{"compound": "MnRu5Al4", "space_group": "P4/mmm", "system": "(110) surface, 4.2 Å film", "method": "PBEsol+SOC", "γ_surf [J/m2]": 2.62}
{"compound": "Au7Cu2 (10-10)", "space_group": "P-62m", "system": "film thickness 20.0 Å", "method": "hybrid DFT (HSE06)", "remark": "doubtful: it includes the strain energy of another functional's geometry", "γ_surf [J/m2]": 1.03}
{"compound": "Ti3CrN4 (11-20)", "space_group": "R-3m", "system": "film thickness 5.9 Å", "method": "PET-OMat-S (machine-learned potential)", "γ_surf [J/m2]": 2.42}
{"compound": "LiRuO3 (11-20)", "space_group": "R3c", "system": "film thickness 10.0 Å", "method": "DFT (r2SCAN)", "remark": "doubtful: it includes the strain energy of another functional's geometry", "γ_surf [J/m2]": 1.14}
{"compound": "Rb2LiIrH6 (11-20)", "space_group": "P-3m1", "system": "film thickness 5.9 Å", "method": "DFT (LDA)", "remark": "doubtful: it includes the strain energy of another functional's geometry", "γ_surf [J/m2]": 0.35}
{"compound": "Hf2Zr7 (10-10)", "space_group": "P-62m", "system": "film thickness 7.5 Å", "method": "DFT (r2SCAN)", "γ_surf [J/m2]": 1.86}
{"compound": "LaPdZn2Si (0 1 0)", "space_group": "Imm2", "system": "film thickness 8.6 Å", "method": "PET-OMat-S (machine-learned potential)", "γ_surf [J/m2]": 1.01}
{"compound": "RhSn (11-20)", "space_group": "P63/mmc", "system": "film thickness 7.8 Å", "method": "MS-B86bl", "remark": "doubtful: it includes the strain energy of another functional's geometry", "γ_surf [J/m2]": 1.39}
{"compound": "Ti2WB2 (1 0 0)", "space_group": "P4/mbm", "system": "film thickness 12.0 Å", "method": "DFT-PBEsol", "γ_surf [J/m2]": 3.68}
{"compound": "WNi3Zn2 (1 1 0)", "space_group": "P4/mmm", "system": "film thickness 7.5 Å", "method": "HSE12s", "remark": "doubtful: it includes the strain energy of another functional's geometry", "γ_surf [J/m2]": 2.13}
{"compound": "InSb2Se (0 1 0)", "space_group": "P-1", "system": "film thickness 7.0 Å", "method": "PET-OMat-S (machine-learned potential)", "γ_surf [J/m2]": 0.02}
{"compound": "CoAl5 (11-20)", "space_group": "P-3m1", "system": "film thickness 8.4 Å", "method": "DFT (r2SCAN)", "remark": "doubtful: it includes the strain energy of another functional's geometry", "γ_surf [J/m2]": 1.34}
{"compound": "UTcC2 (0 0 1)", "space_group": "Pnma", "system": "film thickness 16.4 Å", "method": "HSEsol", "remark": "doubtful: it includes the strain energy of another functional's geometry", "γ_surf [J/m2]": 3.10}
{"compound": "tetragonal Heusler FeRh2Sn (1 0 0)", "system": "film thickness 8.2 Å", "method": "SOGGA", "remark": "doubtful: it includes the strain energy of another functional's geometry", "γ_surf [J/m2]": 2.13}
{"compound": "CoPdNi3 (0 1 0)", "space_group": "Cm", "system": "film thickness 7.6 Å", "method": "DFT (r2SCAN)", "γ_surf [J/m2]": 2.13}
{"compound": "Cu2PSe4 (1 0 1)", "space_group": "I-42m", "system": "film thickness 4.8 Å", "method": "r²SCAN+SOC", "remark": "doubtful: it includes the strain energy of another functional's geometry", "γ_surf [J/m2]": 0.24}
{"compound": "B19′ NiTi (0 0 1)", "system": "film thickness 9.3 Å", "method": "r²SCAN+rVV10", "remark": "doubtful: it includes the strain energy of another functional's geometry", "γ_surf [J/m2]": 2.10}
{"compound": "Ag5Cu3 (1 0 0)", "space_group": "I4mm", "system": "film thickness 7.9 Å", "method": "hybrid DFT (HSE06)", "remark": "doubtful: it includes the strain energy of another functional's geometry", "γ_surf [J/m2]": 0.96}
{"compound": "Mg6ZnIn2", "space_group": "P-62m", "system": "(10-10) surface, 21.0 Å film", "method": "rev-vdW-DF2", "remark": "doubtful: it includes the strain energy of another functional's geometry", "γ_surf [J/m2]": 0.71}
{"compound": "CuSnSb (1 1 0)", "space_group": "F-43m", "system": "film thickness 6.9 Å", "method": "PET-MAD-S 1.6 (machine-learned potential)", "γ_surf [J/m2]": 0.44}
{"compound": "Ta3Au2 (0 0 1)", "space_group": "I4/mmm", "system": "film thickness 15.2 Å", "method": "hybrid DFT (HSE06)", "remark": "doubtful: it includes the strain energy of another functional's geometry", "γ_surf [J/m2]": 1.85}
{"compound": "NbPd (1 0 1)", "space_group": "P4/mmm", "system": "film thickness 11.5 Å", "method": "DFT-PBEsol", "γ_surf [J/m2]": 2.26}
{"compound": "AuAsTe", "space_group": "P-1", "system": "(010) surface, 10.7 Å film", "method": "MS-PBEl", "remark": "doubtful: it includes the strain energy of another functional's geometry", "γ_surf [J/m2]": 0.02}
{"compound": "TlMnVCl6", "space_group": "P312", "system": "(11-20) surface, 12.6 Å film", "method": "SevenNet-0 (machine-learned potential)", "γ_surf [J/m2]": 0.12}